Simulation summary

| Crystal | Space group | Case | Method | Remark | WF [eV] | measured |
|---|---|---|---|---|---|---|
| Ti₃Nb₃GeSi₂ | - | (10-10) surface slab, approximately 12 Å thick, indexed in the ordered unit cell, with Sn on the outermost Si sites | PBEsol | - | 4.37 | - |
| In₂SbSe (110) | P4/mmm, #123 | film 8.9 angstroms in thickness | BEEF-vdW | doubtful | 4.45 | - |
| Ta₅W₄Zn | - | (101) surface slab, approximately 13 Å thick, {510} in cubic notation | vdW-DF3-opt2 | - | 4.23 | - |
| NbSn₂S₆ | - | 2D sheet | optB88-vdW | - | 6.05 | - |
| TiMnIrZn (110) | F-43m, #216 | film 8.5 angstroms in thickness | mBEEF | doubtful | 4.64 | - |
| VW₂GeSi₅ (100) | Fmm2, #42 | film 9.0 angstroms in thickness | HISS | - | 4.26 | - |
| VF₃ (vanadium(III) fluoride) | Pnma, #62 | (001) slab, film 7.8 angstroms in thickness | r2SCAN+rVV10 | - | 6.43 | - |
| MgPd₄Sn₂ (0001) | R-3m, #166 | film 7.2 angstroms in thickness | PBEsol | - | 4.36 | - |
| LaCoBN (100) | P4/nmm, #129 | film 5.5 angstroms in thickness | LDA | - | 3.45 | - |
| β-PtO2 | Pnnm | (100) surface, 6.7 Å film | PBEsol | - | 6.71 | - |
| W₇Ni₆ (10-11) | R-3m, #166 | film 8.1 angstroms in thickness | r2SCAN+rVV10 | - | 4.71 | - |
| Ga (gallium) | Cmcm, #63 | (010) slab, film 8.0 angstroms in thickness | TM | - | 4.40 | Ga (orthorhombic, Cmce): work function 4.2 eV |